Compound & Case & Theory & Remark & H(298 K) − ΣH(free reactants, 298 K) [kJ/mol] \\
\hline
the reactant complex of the gas-phase ligand exchange Ir(EtCp)(CO)2 + Al(CH3)3 → Ir(CH3)(CO)2 + Al(EtCp)(CH3)2 & singlet & ωB97M-V//ωB97X-D3(BJ) & not checked against measurements & -70.5 \\
the reactant complex of the gas-phase insertion AlF3 + SiHCl → Al(SiHClF)F2 & singlet & ωB97M-V//ωB97X-D3(BJ) & not checked against measurements & -133.8 \\
the product complex of the gas-phase reaction Zr(N(CH3)2)4 + C6H5OH → Zr(OC6H5)(N(CH3)2)3 + HN(CH3)2 & singlet; second reactant: a molecular model of a phenolic hydroxyl; surface modeled: an oxidised carbon mask, or a resist & PW6B95-D3(BJ)//ωB97X-D3(BJ) & not checked against measurements & -148.9 \\
gas-phase adduct of Si(OCH3)(OH)3 with H2O preceding protonolysis to Si(OH)4 and CH3OH & singlet & r2SCAN-D4//ωB97X-D3(BJ) & not checked against measurements & -33.5 \\
gas-phase adduct of MoF5 with HCOOH preceding protonolysis to Mo(HCOO)F4 and HF & doublet & r2SCAN-D4//ωB97X-D3(BJ) & not checked against measurements & -116.3 \\
pre-reaction complex of the gas-phase oxidative addition RuCl4 + H2O → RuH(OH)Cl4 & singlet & r2SCAN-D4//ωB97X-D3(BJ) & not checked against measurements; a ground state's spin is unsure & -55.6 \\
prereaction complex for the ligand exchange HfH2I2(g) + SiH4(g) → HfH3I(g) + SiH3I(g) & singlet & PW6B95-D3(BJ)//ωB97X-D3(BJ) & not checked against measurements & -44.1 \\
gas-phase adduct of GeH(OH)3 with H2O preceding protonolysis to Ge(OH)4 and H2 & singlet & PW6B95-D3(BJ)//ωB97X-D3(BJ) & not checked against measurements & -29.7 \\
pre-reaction complex of the gas-phase protolysis Ga(CH3)3 + (CH3)2NNH2 → Ga(CH3N(CH3)NH)(CH3)2 + CH4 & singlet & PW6B95-D3(BJ)//ωB97X-D3(BJ) & not checked against measurements & -77.4 \\
the reactant complex of the gas-phase ligand exchange Ir(acac)(cod) + BCl3 → Ir(cod)Cl + BCl2OC(CH3)(CHC(CH3)(O)) & singlet; acac: acetylacetonate, cod: 1,5-cyclooctadiene & r2SCAN-D4//ωB97X-D3(BJ) & not checked against measurements & -26.1 \\
reactant complex of Sn(N(CH3)2)4 + CH3 → Sn(CH3NCH2)(N(CH3)2)3 + CH4 (gas-phase abstraction) & doublet & PW6B95-D3(BJ)//ωB97X-D3(BJ) & not checked against measurements & -5.1 \\
the reactant complex of the gas-phase protolysis Al(OH)2Cl + H2O → Al(OH)3 + HCl & singlet & PW6B95-D3(BJ)//ωB97X-D3(BJ) & not checked against measurements & -95.7 \\
prereaction complex for the ligand exchange WO(CH3)3F(g) + Al(CH3)3(g) → WO(CH3)4(g) + Al(CH3)2F(g) & singlet & PBE0-D3(BJ)//ωB97X-D3(BJ) & not checked against measurements & -79.7 \\
gas-phase adduct of BBr3 with PH3 preceding protonolysis to BBr2PH2 and HBr & singlet & PBE0-D3(BJ)//ωB97X-D3(BJ) & not checked against measurements & -58.9 \\
prereaction complex for the ligand exchange Pt(CH3)2(CO)2(g) + AlH3(g) → PtH(CH3)(CO)2(g) + AlH2(CH3)(g) & singlet & PW6B95-D3(BJ)//ωB97X-D3(BJ) & not checked against measurements & -49.2 \\
reactant complex of the gas-phase addition MoO2Br2 + SiH3N(CH3)2 → MoO(N(CH3)2)(SiH3O)Br2 & singlet & PW6B95-D3(BJ)//ωB97X-D3(BJ) & not checked against measurements & -54.8 \\